First-principles data

β-gallia, vacancy on the gallium sublattice complexed with a substitutional silicon impurity at the gallium site, charge -1, spin 1/2, on the Ga site with 4 O at a mean 1.84 Å and the Ga site with 4 O at a mean 1.84 Å, about Cs symmetry, nucleus: O with 3 Ga at 2.01 to 2.07 Å, with the most spin by PBEsol on HSE06 geometries (remark: this charge is never the stable one) -> ¹⁷O Fermi contact term -24.2 MHz, ¹⁷O anisotropic hfi parameter (A∥ − a)/2 -88.3 MHz, ¹⁷O CQ -8.02 MHz, spin density integrated over the atom's Voronoi cell 0.599 electrons
wurtzite Al0.75Sc0.25N with Ga on 16.7% of the cation sites, (0001) film at 0% biaxial strain, one quasi-random Al28Sc12Ga8N48 cell, single domain by r²SCAN+rVV10 -> clamped-ion term e33^(0) -0.60 C/m², internal-strain term of e33 2.62 C/m², clamped-ion elastic constant C33 391 GPa
TiCl₄/m-HfO₂(1̄11), hydroxylated (terminal OH: 2.3 nm⁻², bridging OH: 2.3 nm⁻², H₂O: 2.3 nm⁻²), undissociated, 0.76 molecules/nm² by RPA+rSE@PBEsol//r²SCAN+rVV10 (remark: not checked against measurements; partly dissociated, with a bond stretched by over 18%; a bond of the surface opens) -> binding energy to the surface (negative if bound) -1.95 eV
monoclinic ordered Hf₀.₅Zr₀.₅O₂ [Pc, No. 7], hydrogen interstitial complexed with a substitutional fluorine impurity at the oxygen site, polar orthorhombic polymorph, (001) planes occupied alternately by hafnium and zirconium, defect of net charge -2 at the oxygen position 2.04 to 2.16 Å from 2 Zr and 2.13 Å from 1 Hf by DFT-r2SCAN (remark: such values missed their lab check) -> initial-state shift in O 1s core-electron binding energy (ΔCEBE) from its perfect-crystal value, for a single atom 3.2 Å from the defect center -0.51 eV, initial-state shift in O 1s core-electron binding energy (ΔCEBE) from its perfect-crystal value, for a single atom 3.3 Å from the defect center -0.17 eV, initial-state shift in O 1s core-electron binding energy (ΔCEBE) from its perfect-crystal value, for a single atom 3.4 Å from the defect center -0.66 eV, initial-state shift in O 1s core-electron binding energy (ΔCEBE) from its perfect-crystal value, for a single atom 3.6 Å from the defect center -0.28 eV, initial-state shift in O 1s core-electron binding energy (ΔCEBE) from its perfect-crystal value, for a single atom 4.8 Å from the defect center -0.55 eV, initial-state shift in O 1s core-electron binding energy (ΔCEBE) from its perfect-crystal value, for a single atom 5.0 Å from the defect center -0.43 eV
dissociation of an isolated GeBrI molecule into GeI and Br⁻ upon capture of a free electron by B2GP-PLYP-D3(BJ)//ωB97X-D3(BJ) (remark: not checked against measurements) -> Eth (thermochemical, 0 K) 0.13 eV
amorphous silicon oxyfluoride (SiOF) whose F atomic fraction is 7% (represented by Si₃₆F₈O₆₈), one HF molecule by rev-vdW-DF2 on r²SCAN+rVV10 geometries (remark: not checked against measurements; the glass is a bond-switching model) -> solution energy E_sol at the lowest-energy site (gas-phase reference, negative = bound, median over 5 simulation cells) -0.37 eV
amorphous InGaZnO4 (cooled at 3 K/ps), In atom (neighbours O at 2.11, 2.16, 2.17 and 2.25 Å; nearest metal Zn at 2.90 Å; 4.98 Å from the defect) with the most spin in its sphere at an O vacancy holding one H (charge 0; as H on metal; the missing O was bonded to 1 In, 1 Ga and 1 Zn; nearest metals Zn at 1.7 Å, In at 2.0 Å, Ga at 2.4 Å, Ga at 3.4 Å and Ga at 3.6 Å) by HSE06 on r²SCAN geometries (remark: not checked against measurements; a learned potential made the glass; this method's Ga and In couplings were 30 to 70% too small in two measured radicals; the isotropic part lacks core polarization; this form is never the stable one in HSE06) -> Fermi contact term for ¹¹⁵In 2475 MHz, smallest-magnitude eigenvalue of the In-115 hyperfine matrix 2403 MHz, ¹¹⁵In HFCC (intermediate-magnitude principal component) 2408 MHz, largest-magnitude eigenvalue of the In-115 hyperfine matrix 2616 MHz
cubic yttrium(III) oxide, hydrogen interstitial complexed with a substitutional aluminum impurity at the yttrium site, lowest formation energy configuration for each q by DFT-HSE06 (remark: not checked against measurements) -> (2+/+) double donor level above the valence band 0.65 eV, pressure coefficient of ε(+2/+1) − EV -18 meV/GPa, pressure derivative of the (+2/+1) level depth below the conduction-band minimum 47 meV/GPa